We ran r2SCAN ΔSCF on r2SCAN+rVV10 geometries on a surface Cu atom (bonded to 9 Cu, and to F of the adsorbate; level with the adsorbate-free surface's top heavy atom; one of 4 alike) beside reacted F2 (split into 2 × F (on Cu)) on clean Cu(111) surface (adsorbed at a surface density of 1.14 × 10¹⁴ per cm²) (remark: its lab check passed, but had no case like this; other products may be lower) and found that its EB(Cu 2p3/2) (EF = 0, calibrated to one experimental line) is 932.35 eV, its Cu 2p3/2 core-level shift with respect to the substrate line is -0.45 eV, its Cu 2p3/2 CLS in the initial-state approximation, relative to the substrate peak is -0.51 eV and its relaxation contribution to the Cu 2p3/2 chemical shift with respect to the substrate peak is 0.06 eV.